r²SCAN+rVV10 gives the etch step (*Si)GeBr3 + HCl(g) → *SiH + GeBr3Cl(g) (HCl breaking the last Ge-Si back bond) on H-Si(111) surface with each top Si atom singly terminated (lateral cell size: 1.15 nm²) (remark: its k-points omit Γ, so the gap may be too wide) a position of the slab's lowest empty electronic level after the step and loss of any gaseous product (vacuum level set to zero) of -3.62 eV.